Simulation summary

At the r2SCAN with HSE06 band edges level, Ba-site K (KBa) in Pt2Ba5O9 (P321) (Wyckoff position 2d (1/3, 2/3, 0.25)) (remark: further charges may be stable; Its formation energy is below zero at every Fermi level, so either the crystal takes up this defect in bulk, or a competing phase that would limit it isn't listed) shows a transition level above valence band (0/-1) of 0.84 eV and a transition level below conduction band (0/-1) of 2.83 eV.
At the r2SCAN with HSE06 band edges level, a Si-on-Al antisite defect (SiAl) in Al2Ru3Si3 (P-1) (on the 2i (0.42, 0.67, 0.06) site) (remark: further charges may be stable) shows a transition level above valence band (+1/0) of 0.60 eV and a transition level below conduction band (+1/0) of 0.00 eV.
At the r2SCAN with HSE06 band edges level, an O vacancy defect (VO) in SbO2F (Cc) (site 4a: 0.07 0.08 0.75) (remark: further charges may be stable) shows a transition level above valence band (+2/0) of 2.09 eV and a transition level below conduction band (+2/0) of 1.14 eV.
At the r2SCAN with HSE06 band edges level, Al on Dy's site in Dy2O3 (Ia-3) (site 8a at 0 0 0) (remark: further charges may be stable; 4f levels left out) shows a transition level above valence band (+1/0) of 1.06 eV and a transition level below conduction band (+1/0) of 4.43 eV.
According to r2SCAN with HSE06 band edges, Ni on Zn's site in AgZn2AlS4 (I-42m) has a transition level above valence band (+1/0) of 0.45 eV, a transition level below conduction band (+1/0) of 2.64 eV, a transition level above valence band (0/-1) of 2.20 eV and a transition level below conduction band (0/-1) of 0.89 eV.
According to r2SCAN+rVV10 with HSE06 band edges, F on Se's site in BaYCuSe3 (Cmcm) (site 8f at 0 0.36 0.56) has a transition level above valence band (+1/0) of 1.74 eV and a transition level below conduction band (+1/0) of 0.04 eV.
At the r2SCAN with HSE06 band edges level, Se-site N (NSe) in stannite-type SnZnCu2Se4 shows a transition level above valence band (0/-1) of 0.05 eV and a transition level below conduction band (0/-1) of 0.56 eV.
According to r2SCAN+rVV10 with HSE06 band edges, O on S's site in BiS2 (C2/m) (site 4i at 0.16 0 0.84) has a transition level above valence band (+4/0) of 0.17 eV and a transition level below conduction band (+4/0) of 1.53 eV.
According to r2SCAN+rVV10 with HSE06 band edges, Ag-site Sr (SrAg) in InZn2AgTe4 (I-42m) has a transition level above valence band (+1/-1) of 1.32 eV and a transition level below conduction band (+1/-1) of 0.21 eV.
According to HSE06, the O-Si pair (OP–SiGa) in cubic GaP has a transition level above valence band (+2/0) of 0.91 eV and a transition level below conduction band (+2/0) of 1.32 eV.
According to r2SCAN with HSE06 band edges, a F vacancy defect (VF) in Mg3Ba2F10 (C2/m) (on the 4i (0.26, 0, 0.72) site) has a transition level above valence band (+1/0) of 7.29 eV, a transition level below conduction band (+1/0) of 2.19 eV, a transition level above valence band (0/-1) of 8.37 eV and a transition level below conduction band (0/-1) of 1.11 eV.
According to HSE06, P on N's site next to interstitial Be in wurtzite GaN (P63mc) (remark: the host may rearrange around P_N–Be_i(0)) has a transition level above valence band (+2/0) of 3.07 eV and a transition level below conduction band (+2/0) of 0.13 eV.